Simulation summary

compound	symmetry	system	theory	remark	result
θ-TaN(0001) with a full layer of NH in the next N sites and adsorbed O₂	-	coverage 1.12 × 10¹⁴ cm⁻², molecular state	r²SCAN+rVV10	the program warned about an electronic state; an idealized termination	deformation energy of the surface 0.00 eV; deformation energy of the adsorbate 0.05 eV; interaction energy of the deformed adsorbate and surface -0.39 eV; nonlocal dispersion term of the adsorption energy -0.09 eV; zero-point energy change on adsorption 0.00 eV; highest harmonic wavenumber of the adsorbate 1361 cm-1
loss of a C atom from CCHCH₂CCCHC* to the Ir(111) surface, leaving CHCCCH₂CHC* + C*	-	-	RPBE//rev-vdW-DF2	-	activation barrier from the adsorbed reactant 1.47 eV
gaseous HfC10H30N6Si, the monomer of Hf2(C6H18N4Si)2(NMe2)4 (C6H18N4Si has SMILES CN(C)[Si]([N-2])(N(C)C)N(C)C)	-	from the crystal with space group P21/c, 2 formula units per primitive cell	rev-vdW-DF2	-	dipole moment 3.81 D; lowest harmonic wavenumber 19 cm-1
oxygen-deficient Be-doped rutile TiO₂ (1 Ti-site Be and 1 O vacancy in 8 f.u.)	-	lowest-energy ordering found, stress-free lattice, symmetry P1, ideal rutile axes chosen so that a ≤ b, single domain, mechanically clamped response at 0 K	DFT (PBEsol)	the same calculation in r2SCAN+rVV10 missed its lab check; the cell is polar, so this may be a frozen ferroelectric's response; undoped rutile TiO2 comes out much too soft	mean static permittivity 53.8; static permittivity along a 48.7; static permittivity along b 52.5; static permittivity along c 60.1
bixbyite In₂O₃	-	hydrogen interstitial neighboring nitrogen substituting for oxygen (Hᵢ–N(O)), charge 0, C1 symmetry, local vibrational mode: the 4th highest of 4, mainly a stretch of In-N	r2SCAN meta-GGA	may lie within the host's longitudinal optical band	share of the mode's kinetic energy (on the defect's N) 0.35; share of the mode's kinetic energy (on a nearby O, the higher in share of 2 such) 0.18; share of the mode's kinetic energy (on a nearby O, the lower in share of 2 such) 0.03; angle of the motion from a ⟨111⟩ direction (for the defect's N) 23 degrees
C_i at the asymmetric 86° GB (8 9̄ 1 5)/(4 3̄ 1̄ 1̄5), hcp Ru	-	site 44 of 84, sorted from most to least stable with an ML potential, 0.97 solute atoms nm⁻²	PBEsol + Landauer transport	the same calculation in r2SCAN missed its lab check on pure metals' clean boundaries	specific resistance added to the clean boundary's 0.027 fΩ m²; specific resistance 0.842 fΩ m²; mean electron reflection probability (incident from the (8 -9 1 5) grain) 55.0 %; mean electron reflection probability (incident from the (4 -3 -1 -15) grain) 60.8 %; Landauer conductance per area 0.6872 ×10¹⁵ S/m²
Si	-	oxygen interstitial neighboring the hydrogen interstitial (Oᵢ–Hᵢ), ground-state structure at each charge state q	HSE06 hybrid DFT	-	transition level above valence band (+1/-1) 0.70 eV; pressure coefficient of the transition level's height above the valence band (+1/-1) -16 meV/GPa; pressure coefficient of the transition level's depth below the conduction band (+1/-1) -2 meV/GPa
Al2 Cu1	#140	vacancy-mediated palladium diffusion, on the Al sublattice, in a pair with one Al vacancy	optB86b-vdW on r²SCAN geometries	not checked against measurements; activation energies built on it missed their lab check	migration barrier (along [001]) 0.73 eV; upper bound on the migration barrier (in all three dimensions) 0.78 eV; top of the highest hop in which the guest moves (above the lowest guest-vacancy pair) 0.78 eV
ClF₃/a-InGaZnO₄ with 6.9 surface OH groups per nm²	-	coverage 0.86 per nm², reacted: split into OF2Cl (with O from the surface, on In) and F (on In), 1 Cl-F bond opened	ωB97M-V//r²SCAN+rVV10	not checked against measurements; one small patch, and a learned potential made the glass; the surface is metastable, as it has a lower form; other products may be lower	reactive adsorption energy from the gas (negative if exothermic) -2.19 eV
Cr2B	I4/mcm	r2SCAN structure	HSE06 + Boltzmann transport with a constant relaxation time	the same calculation in r2SCAN missed its lab check on Hall coefficients for a constant mean free path; the lattice has imaginary phonons at 295 K in one or more functionals; a component's sign depends on the scattering that is assumed; so anisotropic that a polycrystal's value can lie far from the mean	ordinary weak-field Hall coefficient at 295 K (negative if electron-like) (field along a) -3.72 ×10⁻¹⁰ m³/C; ordinary weak-field Hall coefficient at 295 K (negative if electron-like) (field along c) -4.48 ×10⁻¹⁰ m³/C; ordinary weak-field Hall coefficient at 295 K (negative if electron-like) (averaged over directions) -3.98 ×10⁻¹⁰ m³/C
amorphous HfO₂ with 6.7 OH groups/nm²	-	surface Hf atom (bonded to 6 O, and to O of the adsorbate; 3.2 Å below the adsorbate-free surface's top heavy atom) beside intact adsorbed tBuCOOH, adsorbed at an areal density of 0.84/nm²	HSE06 ΔSCF on r²SCAN+rVV10 geometries	its lab check passed, but had no case like this; one small patch, and a learned potential made the glass; its calibration, in a metal, may not carry over; at best metastable, as a reacted form is lower; less sure for a transition metal in a compound	core-level Hf 4f7/2 binding energy (from the vacuum level of the adsorbate-free surface, calibrated to one measured line) 20.85 eV
bond cleavage in isolated SbO(OH)₂⁻ giving SbO(OH)⁻ + OH	-	-	ωB97M-V//ωB97X-D3(BJ)	not checked against measurements	dissociation energy at 0 K 3.92 eV